DFT results

1. O3 adsorbed on freestanding monolayer h-BN, molecularly adsorbed at 0.74 per nm²: HSE06-D3//r2SCAN+rVV10 (remark: not checked against measurements) adsorbate binding energy E_b (more negative = stronger binding) -0.12 eV
2. HfO2 in the tetragonal P42/nmc phase with 6.25% silicon substitution on the cation sublattice, on a (111) polar-phase template at +1% epitaxial strain, in its own energetically favored orientation, one Hf30Si2O64 quasirandom configuration: HSE06 on r2SCAN+rVV10 geometries (remark: not checked against measurements; the tetragonal cell is distorted, and is tetragonal only on average) computed energy gap (counting any defect levels) 6.24 eV
3. 4H-SiC in P63mc, interstitial argon atom (Ar(i)), lowest-energy state along the hop path: PBEsol (remark: not checked against measurements) lowest principal value of the force dipole tensor at defect charge q = 0 (positive when it dilates the crystal) 14.7 eV, intermediate eigenvalue of the elastic dipole tensor in charge state 0 (positive for lattice expansion) 14.7 eV, elastic dipole tensor, max. principal value (q = 0, > 0 for expansion) 50.2 eV
4. amorphous InGaO_x (In/Ga = 1/5), O atom (of a hydroxyl; neighbours Ga at 1.97 Å (which has 6 O), In at 2.21 Å (5 O), In at 2.63 Å (5 O); H at 0.992 Å; 0.99 Å from the defect) at interstitial H (charge -1; as a hydroxyl; nearest metals Ga at 2.4 Å, Ga at 2.4 Å, In at 2.5 Å, In at 2.6 Å and Ga at 3.0 Å): HSE06 ΔSCF on r2SCAN geometries (remark: a learned potential made the glass; metals trap two of the electrons, and in HSE06 such forms are almost never as stable as charge +1; without the cell's charged background, about 0.2 eV higher per unit of positive charge) E_B(O 1s) − ⟨E_B(O 1s, defect-free film)⟩ 0.20 eV
5. the gas-phase ligand exchange AlF3 + Si2H6 → AlHF2 + SiH3SiH2F: transition-state theory with Eckart tunneling on PBE0-D3(BJ)//ωB97X-D3(BJ) (remark: not checked against measurements) common logarithm of the high-pressure limiting rate coefficient in cm³ molecule⁻¹ s⁻¹ at 100 °C -17.8, common logarithm of the high-pressure limiting rate coefficient in cm³ molecule⁻¹ s⁻¹ at 200 °C -16.9, common logarithm of the high-pressure limiting rate coefficient in cm³ molecule⁻¹ s⁻¹ at 300 °C -16.3, common logarithm of the high-pressure limiting rate coefficient in cm³ molecule⁻¹ s⁻¹ at 400 °C -15.9
6. perovskite-phase CaZrO3, (001) layer biaxially strained by +1%, P21/m space group: r2SCAN+rVV10 (remark: not checked against measurements) O character of the VBM 0.96, zirconium character of the conduction-band-edge states 0.86, oxygen character of the conduction-band-edge states 0.08, calcium character of the conduction-band-edge states 0.06
7. S at the Σ5 (310)[001] symmetric tilt grain boundary of Ir (fcc), solute in interstitial positions, 1.07 per nm² of boundary area: r2SCAN + Landauer transport (remark: this method missed its lab check on pure metals' clean boundaries; may not be converged) impurity-induced excess boundary resistance (resistance × area) -0.015 fΩ m², specific resistance 0.775 fΩ m², mean electron reflection probability 61.3 %, Landauer conductance per unit cross-sectional area 0.7913 ×10¹⁵ S/m²
8. bare Mo(110), reaction Mo(C6H6)2 → C12H11Mo* + H* (by C-H scission) at a full inhibitor layer of acetic acid (bound by AcOH → C2H3O* + O* + ½ H2; 3.9 per nm²), less one molecule per cell,, 1.54 nm² cell: optB88-vdW//r2SCAN+rVV10 (remark: not checked against measurements; a spectator ligand has slipped on or left its metal; a structure isn't fully relaxed; the inhibitors move aside, over an unknown barrier) final-state energy with products adsorbed, relative to reactants at infinite separation -1.61 eV
9. hydroxylated α-Al2O3(0001), with 15.3 bridging OH per nm², C atom (in C2H7OSi; bonded to 3 H and Si; one of 2 alike) of the adsorbed product of the step O-SiMe2(NMe2)* + H2O → O-SiMe2(OH)* + HNMe2 (earlier: SiMe2(NMe2)2 binds at O-H and loses NMe2 as HNMe2), coverage 0.73 per nm²: r2SCAN on r2SCAN+rVV10 geometries (remark: the product may have lower forms) ground-state partial charge on C from Bader analysis -0.73 e, Bader atomic charge q(C) in the core-hole final state, hole charge counted -1.39 e, adsorbate Bader electron gain in the core-hole state (overstates charge transfer) 0.11, difference between the highest and lowest initial-state C 1s shifts of like atoms 0.06 eV
10. m-ZrO2 (100) slab in vacuum (P21/c, 5 cation layers), zero adsorbate coverage: r2SCAN+rVV10 (remark: not checked against measurements) surface excess stress parallel to the cell edge of length 5.23 Å (positive values indicate tension) 1.70 N/m, in-plane surface stress normal to the 5.23 Å lattice vector (positive = tensile) 1.45 N/m, absolute shear surface stress along the 5.23 Å lattice vector 2.48 N/m
11. the gas-phase reaction SiF3(NEtMe) → SiHF3 + MeN=CHMe: transition-state theory on r2SCAN-D4//PBE0-D3(BJ) (remark: not checked against measurements) log10 of the high-pressure-limit rate constant in s⁻¹ at 200 °C -17.5, log10 of the high-pressure-limit rate constant in s⁻¹ at 300 °C -12.2, log10 of the high-pressure-limit rate constant in s⁻¹ at 400 °C -8.4
12. α-Nb2C in Pnma, r2SCAN-optimized geometry with lattice parameters b < c < a: r2SCAN + spin-orbit coupling ⟨v_F⟩ 3.92 ×10⁵ m/s
13. SiH⁻ formation through loss of neutral OH in DEA to gaseous SiH(OH): ωB97M-V//ωB97X-D3(BJ) (remark: not checked against measurements) thermochemical reaction threshold ΔE(0 K) 4.04 eV
14. reduced-density amorphous InGaZnO4 (ρ = 5.53 g cm⁻³), O atom (neighbours Ga at 1.83 Å (which has 4 O), In at 2.10 Å (3 O), In at 2.23 Å (6 O); 4.22 Å from the defect) at an O vacancy holding one H (charge 0; as H on metal; the missing O was bonded to 2 In and 1 Zn; nearest metals Zn at 1.9 Å, In at 2.2 Å, In at 2.2 Å, In at 3.2 Å and Zn at 3.2 Å): LAK on r2SCAN geometries (remark: a learned potential made the glass; it may ionize in a larger cell; this form is never the stable one in HSE06) site-projected s spin magnetisation (PAW sphere) 0.008 electrons, p-electron spin moment of the atom within its PAW sphere 0.062 electrons
15. 2H-MoTe2 (P63/mmc) containing 1.6×10²¹ cm⁻³ substitutional Nb_Mo defects (12.5% of Mo sites), layered bulk, periodic dopants (q = 0), undoped r2SCAN+rVV10 cell, w/o SOC: TASK on r2SCAN+rVV10 geometries (remark: not checked against measurements; the band is ill-defined at some k-points; the mass is rough, as the band is strongly mixed) Fermi velocity relative to that of the undoped band, corrected for supercell zone folding 0.92
16. gaseous MoPhCl5⁻, doublet, anion of: pentachloro(phenyl)molybdenum: ωB97X-D3(BJ) lowest spin population on an individual chlorine atom from Hirshfeld analysis -0.01, maximum Hirshfeld N_α − N_β on one Cl atom 0.06
17. polar o-ZrO2 with 9.38% of the cations replaced by Ba and 4.69% of the O sites left vacant as compensation, stress-free, Zr29Ba3O61 SQS supercell, one configuration: HSE06 (remark: the polar phase is strongly distorted) mean strain-clamped static permittivity, electronic plus ionic 28.0, ε_aa(0) at fixed strain, a being the long axis 25.6, clamped static relative permittivity along b 28.0, static dielectric constant parallel to the polarization axis c at constant strain 30.5
18. Cu2O(100) with 5.6×10¹⁴ cm⁻² bridging OH (copper native oxide model), reaction O-H* + Ta(NMe2)5 → O-Ta(NMe2)4* + HNMe2 (Ta(NMe2)5 = pentakis(dimethylamido)tantalum), surface cell area 1.43 nm², p = 10 Pa: transition-state theory on HSE06-D3(BJ)//r2SCAN+rVV10 (remark: not checked against measurements) E_a for desorption of the gaseous product (Arrhenius, 250 °C) 0.64 eV, log10 of the desorption rate constant of the gaseous product in s⁻¹ at 250 °C 12.7
19. aluminum at the coincidence-lattice interface between the (111) face of Cu and the (0001) face of Ti, 1 solute per 0.66 nm², 4:3 surface unit cell match, twist angle 30°, Ti strain -0.6% and -0.6%: PBEsol (remark: not checked against measurements; an idealized interface, with no sites tried inside the Ti) segregation energy at the most stable site, relative to a substitutional site in bulk Cu (negative = favorable segregation) 0.01 eV
20. splitting of surface-bound SiH3OC(CH3)(CHC(CH3)(O)) into acac* and SiH3* on the Ni/Si-terminated (111) facet of NiSi, acac: acetylacetonate: optB88-vdW//rev-vdW-DF2 (remark: not checked against measurements; a lower, chelated state may have been missed) reaction energy with each species adsorbed separately -0.74 eV
21. Si(100)-(2×1), with one OH and one H on each dimer, and every OH on the same side of the row, F atom (bonded to Si of the surface; accepting an H bond from O) of reacted NF3 (split into N (on Si) and 3 × F (on Si)), coverage 0.85 per nm²: r2SCAN on r2SCAN+rVV10 geometries (remark: other products may be lower) ground-state partial charge on F from Bader analysis -0.86 e, Bader atomic charge q(F) in the core-hole final state, hole charge counted -0.04 e, adsorbate Bader electron gain in the core-hole state (overstates charge transfer) 0.20
22. Al3Ti in I4/mmm, oxygen trapped by the aluminum vacancy, most stable of the nonequivalent Al vacancy sites: RPBE on rescaled r2SCAN geometries (remark: not checked against measurements) log₁₀(N_vac/N_host) for a trapped O fraction of 0.5 at T = 100 °C -17.8, log₁₀(N_vac/N_host) for a trapped O fraction of 0.5 at T = 400 °C -10.1, log₁₀(N_vac/N_host) for a trapped O fraction of 0.5 at T = 800 °C -6.5
23. SiFCH3* → SiCH3* + F* on the Si-terminated tetragonal WSi2(112) surface: r2SCAN+rVV10//rev-vdW-DF2 (remark: not checked against measurements) reaction energy with each species adsorbed separately -0.34 eV
24. the gas-phase dissociative electron attachment e⁻ + RhOCl2 → RhOCl⁻ + Cl: CCSD(T)//ωB97X-D3(BJ) (remark: not checked against measurements; some of this molecule's thresholds have a large triples correction) thermochemical reaction threshold ΔE(0 K) -0.05 eV